{"compound": "Si", "system": "point defect Te_Si, μ_tot(q = +1) = 1 μB, μ_tot(q = 0) = 0 μB", "method": "DD-r²SCAN + one-dimensional multiphonon theory with HSE06 coupling", "remark": "from an extrapolated curve; other routes probably dominate; such values missed their lab check badly, and real capture can be far faster", "electron capture cross section by direct multiphonon emission at 300 K for the defect in charge state +1 [cm²]": 4.9e-16}
{"compound": "4H-SiC", "space_group": "P63mc", "system": "Cd on Si's site, on the hexagonal site of Si, net spin 1 μB at charge -1 and 0 μB at charge -2", "method": "r²SCAN + one-dimensional multiphonon theory with HSE06 coupling", "remark": "from an extrapolated curve; other routes probably dominate; such values missed their lab check badly, and real capture can be far faster", "hole trapping cross-section at 300 K, direct multiphonon mechanism, trap charge -2 before capture [cm²]": 4.8e-18}
{"compound": "polar orthorhombic HfO2", "space_group": "Pca2_1, #29", "system": "point defect V_Hf, μ_tot(q = -3) = 1 μB, μ_tot(q = -4) = 0 μB, q = -4 in a metastable atomic configuration", "method": "DD-r²SCAN + one-dimensional multiphonon theory with HSE06 coupling", "remark": "one charge is never the lowest (negative U); from an extrapolated curve; other routes probably dominate; such values missed their lab check badly, and real capture can be far faster", "hole trapping cross-section at 300 K, direct multiphonon mechanism, trap charge -4 before capture [cm²]": 2.2e-16}
{"compound": "monoclinic InGaZnO4", "space_group": "P2/m, #10", "system": "V_O-Sn_Ga, with an ordered cation distribution, O site with local environment 2 Ga + 2 Zn, mean neighbour distance 1.99 Å, net spin moment 0 μB when the charge is +3 and 1 μB when it is +2, in a metastable geometry when it is +3", "method": "HISS + one-dimensional multiphonon theory with HSE06 coupling", "remark": "one charge is never the lowest (negative U); the pair isn't bound at some charges; from an extrapolated curve; near or past the s-wave limit, so it only shows fast capture; such values missed their lab check badly, and real capture can be far faster", "electron capture cross section by direct multiphonon emission at 300 K for the defect in charge state +3 [cm²]": 1.8e-13}
{"compound": "GaN", "system": "point defect As_Ga, μ_tot(q = +1) = 1 μB, μ_tot(q = 0) = 0 μB", "method": "HISS + one-dimensional multiphonon theory with HSE06 coupling", "remark": "one charge is never the lowest (negative U); from an extrapolated curve; near or past the s-wave limit, so it only shows fast capture; such values missed their lab check badly, and real capture can be far faster", "electron capture cross section by direct multiphonon emission at 300 K for the defect in charge state +1 [cm²]": 1.2e-12}
{"compound": "beta-Si3N4", "space_group": "P63/m", "system": "Hf on Si's site, net spin 1 μB at charge -1 and 0 μB at charge -2", "method": "HSE06 + one-dimensional multiphonon theory", "remark": "such values missed their lab check badly, and real capture can be far faster", "electron capture cross section by direct multiphonon emission at 300 K for the defect in charge state -1 [cm²]": 1.2e-17, "electron capture cross section by direct multiphonon emission at 150 K for the defect in charge state -1 [cm²]": 1.3e-18, "electron capture cross section by direct multiphonon emission at 450 K for the defect in charge state -1 [cm²]": 3.7e-17, "direct multiphonon electron capture coefficient at 300 K for the defect in charge state -1 [cm³/s]": 1.7e-10, "E_a of the electron capture cross section around 300 K, defect initially in charge state -1 [eV]": 0.08}
{"compound": "alpha-quartz SiO2", "space_group": "P3_221, #154", "system": "H_i-As_Si, μ_tot(q = +1) = 1 μB, μ_tot(q = 0) = 0 μB, q = +1 in a metastable atomic configuration", "method": "HSE06 + one-dimensional multiphonon theory", "remark": "it has rearranged away from the named sites; one charge is never the lowest (negative U); from an extrapolated curve; such values missed their lab check badly, and real capture can be far faster", "hole trapping cross-section at 300 K, direct multiphonon mechanism, trap charge 0 before capture [cm²]": 2.6e-15, "hole trapping cross-section at 150 K, direct multiphonon mechanism, trap charge 0 before capture [cm²]": 3.7e-15, "hole trapping cross-section at 450 K, direct multiphonon mechanism, trap charge 0 before capture [cm²]": 2.1e-15, "direct multiphonon rate coefficient for hole capture at T = 300 K into the defect with initial charge q = 0 [cm³/s]": 1.5e-08, "activation energy of the hole capture cross section near 300 K for charge state 0 [eV]": -0.01}
{"compound": "cubic Y2O3", "system": "point defect V_O, μ_tot(q = +2) = 0 μB, μ_tot(q = +1) = 1 μB", "method": "HSE06 + one-dimensional multiphonon theory", "remark": "other routes probably dominate; such values missed their lab check badly, and real capture can be far faster", "electron capture cross section by direct multiphonon emission at 300 K for the defect in charge state +2 [cm²]": 1.1e-18, "electron capture cross section by direct multiphonon emission at 150 K for the defect in charge state +2 [cm²]": 1.3e-19, "electron capture cross section by direct multiphonon emission at 450 K for the defect in charge state +2 [cm²]": 9.5e-18, "direct multiphonon electron capture coefficient at 300 K for the defect in charge state +2 [cm³/s]": 1.7e-11, "E_a of the electron capture cross section around 300 K, defect initially in charge state +2 [eV]": 0.12}
{"compound": "monoclinic ZrO2", "system": "point defect Mo_Zr, μ_tot(q = +1) = 1 μB, μ_tot(q = 0) = 2 μB", "method": "r²SCAN + one-dimensional multiphonon theory with HSE06 coupling", "remark": "the host also self-traps holes; from an extrapolated curve; such values missed their lab check badly, and real capture can be far faster", "hole trapping cross-section at 300 K, direct multiphonon mechanism, trap charge 0 before capture [cm²]": 4.5e-19}
{"compound": "Ge", "system": "F_i-V_Ge, μ_tot(q = 0) = 1 μB, μ_tot(q = -1) = 2 μB", "method": "HSE06 + one-dimensional multiphonon theory", "remark": "the spin is unsure; from an extrapolated curve; other routes probably dominate; such values missed their lab check badly, and real capture can be far faster", "electron capture cross section by direct multiphonon emission at 300 K for the defect in charge state 0 [cm²]": 5e-19, "electron capture cross section by direct multiphonon emission at 150 K for the defect in charge state 0 [cm²]": 3.4e-22, "electron capture cross section by direct multiphonon emission at 450 K for the defect in charge state 0 [cm²]": 1e-17, "direct multiphonon electron capture coefficient at 300 K for the defect in charge state 0 [cm³/s]": 1.3e-11, "E_a of the electron capture cross section around 300 K, defect initially in charge state 0 [eV]": 0.23, "hole trapping cross-section at 300 K, direct multiphonon mechanism, trap charge -1 before capture [cm²]": 6.3e-16}